beta-Si3N4 [P63/m], Hf on Si's site next to P on Si's site, in its lowest form at each charge | HSE (remark: not checked against measurements) | lowest principal value of the defect elastic dipole, q = -1, Fermi energy at the valence-band maximum (expansion positive): 3.9 eV | intermediate principal value of the elastic dipole tensor (positive = expansive) for charge state -1, Fermi level at the VBM: 17.4 eV | largest elastic dipole eigenvalue at charge -1, Fermi energy at the valence-band maximum (positive if the lattice expands): 39.3 eV
rock-salt TaC [Fm-3m], interstitial N, in the lowest form on its migration path | r²SCAN (remark: not checked against measurements) | minimum principal component of the elastic dipole tensor (positive = expansive): 20.2 eV | middle principal value of the elastic dipole tensor Pij (positive = expands the crystal): 20.2 eV | maximum eigenvalue of the elastic dipole tensor Pij (positive = expansive): 27.1 eV
β-Ga2O3 [C2/m], Cd on Ga's site, in its lowest form at each charge | DD-r2SCAN (remark: the supercell may bias an open shell's anisotropy; not checked against measurements) | lowest principal value of the defect elastic dipole, q = +1, Fermi energy at the valence-band maximum (expansion positive): 9.9 eV | intermediate principal value of the elastic dipole tensor (positive = expansive) for charge state +1, Fermi level at the VBM: 16.2 eV | largest elastic dipole eigenvalue at charge +1, Fermi energy at the valence-band maximum (positive if the lattice expands): 16.7 eV
α-Al2O3, Ge-Ge pair (Ge_Al–Ge_Al), lowest-energy configuration for each charge state | HSE (remark: not checked against measurements) | lowest principal elastic dipole moment at charge 0 (positive sign: defect expands the lattice): 16.2 eV | intermediate eigenvalue of the elastic dipole tensor in charge state 0 (positive for lattice expansion): 23.3 eV | P1 in the 0 charge state (elastic dipole principal values ordered P1 ≥ P2 ≥ P3, positive for dilatation of the crystal): 23.3 eV
MgO, Na-B pair (Na_Mg–B_Mg), lowest-energy configuration for each charge state | DD-r2SCAN (remark: not checked against measurements) | lowest principal elastic dipole moment at charge 0 (positive sign: defect expands the lattice): 2.4 eV | intermediate eigenvalue of the elastic dipole tensor in charge state 0 (positive for lattice expansion): 5.7 eV | P1 in the 0 charge state (elastic dipole principal values ordered P1 ≥ P2 ≥ P3, positive for dilatation of the crystal): 11.8 eV
cuprite (Cu2O), Zn-Na pair (Zn_Cu–Na_Cu), lowest-energy configuration for each charge state | HSEsol (remark: not checked against measurements) | lowest principal value of the defect elastic dipole, q = -1, Fermi energy at the valence-band maximum (expansion positive): 3.6 eV | intermediate principal value of the elastic dipole tensor (positive = expansive) for charge state -1, Fermi level at the VBM: 4.2 eV | largest elastic dipole eigenvalue at charge -1, Fermi energy at the valence-band maximum (positive if the lattice expands): 5.3 eV
baddeleyite-type HfO2, S-Nb pair (S_O–Nb_Hf), lowest-energy configuration for each charge state | DD-r2SCAN (remark: the supercell may bias an open shell's anisotropy; not checked against measurements) | lowest principal value of the defect elastic dipole, q = -1, Fermi energy at the valence-band maximum (expansion positive): -1.7 eV | intermediate principal value of the elastic dipole tensor (positive = expansive) for charge state -1, Fermi level at the VBM: 10.2 eV | largest elastic dipole eigenvalue at charge -1, Fermi energy at the valence-band maximum (positive if the lattice expands): 22.5 eV
4H-SiC, N-N pair (N_C–N_C), lowest-energy configuration for each charge state | HSE (remark: not checked against measurements) | lowest principal elastic dipole moment at charge 0 (positive sign: defect expands the lattice): -8.2 eV | intermediate eigenvalue of the elastic dipole tensor in charge state 0 (positive for lattice expansion): -3.8 eV | P1 in the 0 charge state (elastic dipole principal values ordered P1 ≥ P2 ≥ P3, positive for dilatation of the crystal): 8.9 eV